DFT results

ωB97M-V/SMD//B3LYP-D4 run on TS2 structure for aqueous-phase Si–Ge scission of SiH2(GeH3)-GeH3 (a molecular model of SiGe) by the HF2⁻ anion, 1 further explicit water, etchant at 1 mol/L, associative path; at this point: Si-Ge breaks and 2 H transfers finished: net atomic charge of the silicon centre from intrinsic atomic orbitals = 0.94 e, intrinsic atomic orbital (IAO) charge of the departing germanium = -0.10 e
r2SCAN+rVV10 + harmonic transition-state theory on rescaled rev-vdW-DF2 geometries and vibrations run on inward diffusion of N at the Ru(10-11) surface, the most weakly bound atom of an adsorbed layer of 10.6 N atoms/nm² (7 per cell), with the others left on the surface, from its most stable site up to 2.15 Å deep to that 2.15 to 4.3 Å deep (remark: not checked against measurements) finished: log₁₀ k (T = 200 °C, k in s⁻¹) = -2.2, log₁₀ k (T = 300 °C, k in s⁻¹) = 0.5, log₁₀ k (T = 400 °C, k in s⁻¹) = 2.4
LAK run on C interstitial in an electrode/dielectric/electrode stack of amorphous HfO2 between TiN(001), in the outermost electrode plane at interface 1, 8.6×10¹³ cm⁻² (remark: one site in one model) finished: Bader effective charge of the C atom (negative = electrons gained) = -0.77 e
optB86b-vdW on r2SCAN geometries run on NiSi2 (space group Fm-3m), Na migration by the interstitial mechanism (remark: not checked against measurements) finished: Em (3D) = 2.14 eV, highest saddle-point energy along the Na diffusion path relative to bulk Na = 5.13 eV
PBEsol run on Al (space group Fm-3m), randomly distributed Ge_Al substitutional defects, N_defects/N_sites = 12.0/100 finished: r.m.s. atomic displacement √⟨u²⟩ relative to the lattice sites = 0.04 Å, largest principal strain against the equal-volume perfect lattice in any cell, good to 2 points = 1.5 %
HISS run on W on Ga's site with added H near the interface of amorphous Al2O3 on β-Ga2O3(-201), interface 1, 0.3 Å deep in β-Ga2O3 (remark: one site in one model; a metastable level in HSE06; includes a wider rearrangement of the stack; its depth differs with its charge; not checked against measurements) finished: (-1/-2) charge transition level above the VBM of β-Ga2O3 = 4.65 eV
rev-vdW-DF2//r2SCAN+rVV10 run on Ge(100)-(2×1), with one H on each dimer atom, etch step (*Ge)2(*GeH)GeH + NF2(g) → (*Ge)2(*GeH)Ge• + NHF2(g) (NF2• taking H), 1.28 nm² cell (remark: not checked against measurements) finished: adsorption energy E_ads before reaction (negative = exothermic) = -0.13 eV, overall reaction energy (isolated reactants to isolated products) = -0.26 eV, reaction energy from separated reactants to adsorbed products = -0.50 eV, desorption energy of the gas-phase product = 0.24 eV
PBE0-D3(BJ) on r2SCAN+rVV10 geometries run on amorphous-phase ZnSnO3, one H2O molecule, guest in the most stable position of one cell, its centre 1.18 Å from the nearest atom of the empty glass, nearest guest–host pair H–O at 1.39 Å (remark: not checked against measurements; a learned potential made the glass; bonds of the glass change; for the intact gas, which may also react with the glass; the energy may include a settling of the glass) finished: dissolution energy (referenced to the free gas, negative if favorable) = -0.44 eV
HSE06 ΔSCF on r2SCAN+rVV10 geometries run on α-cristobalite SiO2(101) slab carrying 4.9 OCH3 per nm² of surface, Cl atom (bonded to C of the surface) of reacted BCl3 (split into BCl2 (on O) and CH3Cl (with CH3 from the slab, with no bond to the surface)), areal coverage of 0.61 per square nanometer (remark: not checked against measurements; other products may be lower) finished: chemical shift ΔEb of the chlorine 2p3/2 binding energy relative to chlorine bonded to boron in BCl3 vapour = -2.23 eV
HSE06 ΔSCF on r2SCAN geometries run on α-SnO (space group P4/nmm), In on Sn's site next to Y on Sn's site, charge 0, atom: In with 4 O at 2.33 to 2.36 Å, part of the defect (remark: such values missed their lab check, which had only other elements) finished: In 3d core-level binding energy shift relative to substitutional In on the Sn site in charge state -1 = 0.39 eV
rev-vdW-DF2 run on N adatom on the Si-terminated tetragonal WSi2(112) surface, 9.7 N/nm² adlayer (8 per cell), weakest-bound atom in its most stable position, in the presence of the other adatoms (remark: the layer reconstructs the surface, and other reconstructions may be lower; metastable, as a structure with one of the layer's atoms under the surface lies lower) finished: magnitude of the largest host-atom displacement from all N in the simulation cell = 1.78 Å, substrate deformation energy per supercell caused by all its N atoms = 6.04 eV
HSE06 run on rutile TiO2 (space group P42/mnm), Co on Ti's site, charge -2, spin 3/2, about D2h symmetry, nucleus: O with 2 Ti at 1.87 to 1.88 Å and 1 Co at 2.05 Å, 2.05 Å from the atom with the most spin, mean of 2 alike finished: ¹⁷O Fermi contact term = -13.2 MHz, ¹⁷O anisotropic HFCC A_aniso (A∥ = A_iso + 2A_aniso) = -1.29 MHz, ¹⁷O NQCC = -1.71 MHz, EFG asymmetry parameter η = 0.51, Voronoi atomic spin population ρ = 0.025 electrons, s-orbital spin population in the atom's PAW sphere = 0.004 electrons
PBE0-D3(BJ)//ωB97X-D3(BJ) run on gas-phase reaction RhF6 + H2O2 → Rh(OOH)F5 + HF (remark: the same calculation in ωB97M-V missed its lab check on activation energies; part of the path wasn't followed, so the barrier may be higher) finished: 298 K activation enthalpy along the spin-quartet route from the free reactants = -92.1 kJ mol⁻¹
PBEsol on HSE06 geometries run on β-Si3N4 (space group P63/m), Si on N's site next to Si on N's site, charge -1, spin 1/2, on the N site with 3 Si at a mean 1.73 Å and the N site with 3 Si at a mean 1.73 Å, about C1 symmetry, nucleus: Si with 4 N at 1.70 to 1.77 Å, 2.99 Å from the atom with the most spin (remark: this charge is never the stable one) finished: Voronoi atomic spin population ρ = 0.020 electrons
LAK ΔSCF on r2SCAN geometries run on a-In–Ga–Zn–O with cation ratio In:Ga:Zn = 1:3:2, O atom (of those within 4 Å) whose 1s level changes most at an O vacancy holding one H (charge -1; with two electrons trapped on metals) (remark: not checked against measurements; a learned potential made the glass; without the cell's charged background, about 0.2 eV higher per unit of positive charge; some sites may ionize in a larger cell; some sites aren't minima in HSE06; some sites include a lasting rearrangement of the glass; most sites are probably less stable than at charge +1) finished: mean O 1s binding energy of the 3 sites bound to 1 In, 1 Ga and 1 Zn minus that of all O atoms in the defect-free film = -0.59 eV
r2SCAN run on Al3Ni2 (space group P-3m1), bound S–vacancy pair, with the vacancy on the Al site,, most stable Al vacancy site, S with 5 Ni and 6 Al neighbors (remark: not checked against measurements; the lowest interstitial has a host atom off its site, which may take a high barrier to reach; in the undisturbed crystal it would dissolve less, bind to vacancies more strongly and perhaps move faster; includes the vacancy's move to another kind of site) finished: interstitial S–vacancy binding energy without zero-point correction (positive = attractive) = 2.98 eV, vacancy trapping energy of interstitial sulfur with zero-point correction (positive when trapping is favorable) = 2.99 eV
HSE06 run on β-Ga2O3 (space group C2/m), Nb on Ga's site, on the Ga site with 6 O neighbours at a mean 2.00 Å, net spin 0 μB at charge +2 and 1 μB at charge +1 (remark: such barriers missed their lab check, and real ones can be far lower) finished: Marcus barrier for electron capture in charge state +2 = 0.00 eV
r2SCAN run on single interstitial Pt atom in a-Al2O3, charge state q = +2, lowest-energy site per supercell, averaged over supercells (remark: a learned potential made the glass) finished: net Bader charge of Pt = 0.76 e, total magnetic moment = 0.0 Bohr magnetons
harmonic transition-state theory on RPBE//rev-vdW-DF2 run on reaction Ir(MeCp)(chd)* + H* → Ir(chd)* + MeCpH* on Ir(211), MeCpH: 1-methylcyclopentadiene, chd: 1,3-cyclohexadiene (remark: an adsorbate's ring lies on the surface, and has nearly left its metal; the saddle is only one stage's, and another may be higher; DFT didn't follow the whole path) finished: log10 of the forward rate constant in site⁻¹ s⁻¹ at 200 °C and unit coverages = -14.1, log10 of the forward rate constant in site⁻¹ s⁻¹ at 300 °C and unit coverages = -9.4, log10 of the forward rate constant in site⁻¹ s⁻¹ at 400 °C and unit coverages = -6.1
r2SCAN+rVV10 run on shorted thin-film capacitor of wurtzite-structured Al0.67Sc0.33N(0001) with Ti-terminated TiN(111) as top and bottom electrodes, 8 cation planes thick, ordered alloy with zigzag chains of the rarer cation, rock-salt TiN strained to fit the film, single domain, with Mg in place of all the outermost cations at its top interface, polarized toward the top interface, planes counted from the interface that the polarization points away from (remark: not checked against measurements; the electrode is strained by up to 5.6%; an interface reacted) finished: average cation Bader charge in cation layer 1 = 2.16 e, average cation Bader charge in cation layer 2 = 2.24 e, average cation Bader charge in cation layer 3 = 2.24 e, average cation Bader charge in cation layer 4 = 2.24 e, average cation Bader charge in cation layer 5 = 2.24 e, average cation Bader charge in cation layer 6 = 2.24 e
r2SCAN run on a Si dangling bond (backed by three Si) near the interface of Al2O3 on Si(001), 0.5 Å into the Si from interface 2, the lower (001) face of Si against Al2O3, total charge 0, reaction: among the atoms of Si-Cl + H2O, a step that breaks Si-Cl, Al-O and O-H and forms Si-O, Al-Cl and O-H (remark: one path at one site in one model; a more direct path may be much lower; not checked against measurements) finished: energy of the transition state with respect to a lone neutral passivated site and a free H2O molecule = 0.62 eV
r2SCAN ΔSCF on r2SCAN+rVV10 geometries run on clean monoclinic HfO2(001) surface, Si atom (in H7NSi3; bonded to 2 H and N, and to O of the surface; one of 2 alike) of reacted trisilylamine (split into H8NSi3 (on Hf and O) and H (on Hf)), areal coverage of 0.95 per square nanometer (remark: its lab check passed, but had no case like this; the surface is metastable, as it has a lower form; other products may be lower) finished: Si 2p3/2 core-level binding energy (CLBE, from the surface's pre-adsorption vacuum level, aligned to one measured peak) = 106.95 eV
r2SCAN run on wurtzite GaN (space group P63mc), Be on Ga's site next to interstitial F, charge -1, Cs symmetry, atom: the defect's F, with 1 Be, 3 N and 4 Ga as neighbours finished: Einstein wavenumber ν̃_E in the stiffest direction with the remaining atoms held fixed = 556 cm^-1, second-highest vibrational wavenumber from the single-atom partial Hessian (all other atoms frozen) = 298 cm^-1, lowest vibrational wavenumber from the single-atom partial Hessian (all other atoms frozen) = 275 cm^-1
rev-vdW-DF2 with spin-orbit coupling run on SnS2-supported PtSSe layer (S-Pt-Se upward) in AbC AcB registry, sites labeled bottom to top, uppercase for anions and lowercase for cations, strained to the same lattice parameter (remark: not checked against measurements) finished: VBM relative to the vacuum level above (at 0.34 of the way from Γ to K) = -5.494 eV, contribution of layer 1 from the bottom to the valence band maximum = 13 %, contribution of layer 2 from the bottom to the valence band maximum = 87 %, M-point conduction-band minimum (CBM) measured from the upper-surface vacuum level = -4.705 eV, layer 1 contribution to the CBM (layers counted from the bottom) = 94 %, layer 2 contribution to the CBM (layers counted from the bottom) = 6 %